Calculated properties

## Mn3GaVSe8 (R3m)
DFT-PBEsol results
remark: doubtful
N(E) within ~0.4 eV of EF: 0.460 states/eV per atom
spin polarisation near the Fermi level: -32.20 %
highest spin moment of any atom: 2.097 μB

## Zr3TiPd12 (P-3m1)
DFT-HSE06 results
N(E) within ~0.4 eV of EF: 0.187 states/eV per atom

## Nb4Ga2BC (P-3m1, No. 164)
DFT-PBEsol results
N(E) within ~0.4 eV of EF: 0.349 states/eV per atom
energy relative to the P-31m ordering: 13.57 meV/atom

## Pd3TiTeSe7 (Cm, No. 8), on the lattice of Pt3TiTeSe7
rev-vdW-DF2 results
N(E) within ~0.4 eV of EF: 0.406 states/eV per atom